DFT results

- SnV3O7 [P21/m, #11]: PBE+U theoretical band gap on the k-point mesh, which may exceed the true gap (0 if below 0.1 eV) 0.84 eV
- AuAsPF [P3m1], on the lattice of AuSbPF: optB88-vdW DOS near E_F (about ±0.2 eV) 0.654 states/eV per atom, Fermi-surface average of v_F 3.324 10⁵ m/s
- Pb3CdSe4 [C2/m], -1.5% biaxial strain in the (100) plane: r2SCAN conduction-band effective mass 0.22 m_0
- MoIr [R-3m, #166]: PBEsol DOS near E_F (about ±0.2 eV) 0.794 states/eV per atom, Fermi-surface average of v_F 6.414 10⁵ m/s, relative energy vs. the P-3m1 polymorph -229.0 meV/atom
- wurtzite AlAs [P63mc]: PET-OMat-S (machine-learned potential) Voigt–Reuss–Hill shear modulus 40.38 GPa, VRH Young's modulus 100.9 GPa, relative energy vs. the sphalerite-type polymorph 2.68 meV/atom [experimental value: AlAs (F-43m): shear modulus 42.4 GPa, Young's modulus 116 GPa]
- CuGaTi2O6 [R3, #146], uniaxial [1-100] strain of -0.8%: PBE lattice constant a 5.087 Å, unit-cell parameter c 13.91 Å, ρ_calc 5.163 g/cm³, ⟨d_NN⟩ 1.915 Å, shortest Ga–neighbor distance in the first coordination shell 1.965 Å, maximum first-shell bond length around gallium 2.116 Å
- Co2InGaO5 [P63/mmc, #194]: r2SCAN magnetization M 0.00 Bohr magnetons per atom
- HfCu [P-6m2, #187]: PBEsol DOS near E_F (about ±0.2 eV) 0.948 states/eV per atom, Fermi-surface average of v_F 3.249 10⁵ m/s